TlCuFe2O4 [C2/m] | r2SCAN | site magnetic moment (max.) 3.46 μ_B | magnetic polarization J 0.00 T | E(lowest non-FM order) − E(FM) -441 meV per magnetic atom
Si4B2O11 [P-4m2] | PBE | volumetric mass density 1.27 g/cm^3 | energy above the convex hull of competing phases 31 meV/atom | cohesion energy 6.46 eV/atom